First-principles data

With rVV10, we obtain for C8H9NSe (space group P-1) (remark: doubtful) a hole effective mass (harmonic mean over directions) of 3.181 m_e.
Calculations on calcite-type InBO3 (uniaxial strain ε = +1% along [1-100]) with LDA (remark: doubtful) yield a hole effective mass (harmonic mean over directions) of 1.460 m_e.
Calculations on gamma-MgH2 (uniaxial strain ε = -0.8% along [010]) with PBEsol yield a hole effective mass (harmonic mean over directions) of 1.053 m_e, a total energy per atom referenced to zero strain of 0.171 meV atom⁻¹ and a uniaxial stress (tension positive) of -0.573 GPa.
Calculations on Cs2YBiS4 (space group P2/m) with r²SCAN yield a hole effective mass (harmonic mean over directions) of 0.534 m_e, a Hill shear modulus of 25.12 GPa, a Young's modulus E in the Hill approximation of 63.11 GPa, a Poisson's ratio (Hill) of 0.256 and a v_L (polycrystal) of 4.001 km/s.
With MS0, we obtain for C14H8N2Se3 (space group Pca21) (at 8 GPa) a hole effective mass (harmonic mean over directions) of 1.049 m_e.
Calculations on Cd2HgS2Se (space group Imm2) with r²SCAN yield a hole effective mass (harmonic mean over directions) of 0.213 m_e.
Calculations on ordered Mg0.25Zn0.75Se0.25Te0.75 (space group P3m1) (at the lattice parameters of MgCd3SeTe3) with PBEsol+D3(BJ) yield a hole effective mass (harmonic mean over directions) of 0.171 m_e.
With r²SCAN, we obtain for Ag2I4BrCl (space group Pm) a hole effective mass (harmonic mean over directions) of 1.349 m_e.